Simulation summary

With harmonic transition-state theory on r2SCAN+rVV10//rev-vdW-DF2, we obtain for HfHF(a) → HfF(a) + H(a) on HfN(100)-Hf/N (remark: the same calculation in rev-vdW-DF2 missed its lab check on barriers) a log10(k_1/s⁻¹), forward step, T = 200 °C of -0.2, a log10(k_1/s⁻¹), forward step, T = 300 °C of 2.1, a log10(k_1/s⁻¹), forward step, T = 400 °C of 3.8 and a log10 of the reverse rate constant in s⁻¹ at 300 °C, per site at unit coverages of 8.0.

Calculations on hydrogen loss from adsorbed H₂O₂ (H₂O₂* → OOH* + H*) on the Ir(111) slab carrying 1.9 preadsorbed C5H4Me groups per nm² (periodic surface cell of 1.61 square nanometres) with harmonic transition-state theory on RPBE//rev-vdW-DF2 yield a log10(k_1/s⁻¹), forward step, T = 200 °C of 9.1, a log10(k_1/s⁻¹), forward step, T = 300 °C of 9.7 and a log10(k_1/s⁻¹), forward step, T = 400 °C of 10.1.

With harmonic transition-state theory on rev-vdW-DF2, we obtain for the reaction Ti(N(CH3)2)3(Cp)* → Ti(cyclo[CCHCHCHCH])(N(CH3)2)3* + H* on Si-terminated C54-TiSi2(111) precovered with 8.8 Cl per nm² (periodic surface cell of 1.82 square nanometres) (remark: this method missed its lab check on clean surfaces' barriers; the surface itself rearranges; the layer rearranges into a lower form than its reference; an adsorbed state may be short-lived; counts from the reactant's rearranged layer; the top may be too high, as its layer is in a higher form than the reactant's; may include a further rebuilding of the surface; may be too fast, as any rise to the separated fragments isn't counted) a log10(k_1/s⁻¹), forward step, T = 200 °C of -15.4, a log10(k_1/s⁻¹), forward step, T = 300 °C of -10.2 and a log10(k_1/s⁻¹), forward step, T = 400 °C of -6.5.

With harmonic transition-state theory on optB88-vdW//rev-vdW-DF2, we obtain for the reaction Al(hfac)I2* → AlI2* + hfac* on Al/Cu-terminated η2-CuAl(001) (axes b < c < a) (hfac: hexafluoroacetylacetonate) (remark: the same calculation in rev-vdW-DF2 missed its lab check on barriers; DFT didn't follow the whole path) a log10(k_1/s⁻¹), forward step, T = 200 °C of 7.4, a log10(k_1/s⁻¹), forward step, T = 300 °C of 8.5, a log10(k_1/s⁻¹), forward step, T = 400 °C of 9.2, a log10 of the reverse rate constant in s⁻¹ at 300 °C, per site at unit coverages of 8.9 and a common logarithm of the reaction probability per molecule striking the surface from the gas at 300 °C of 0.0.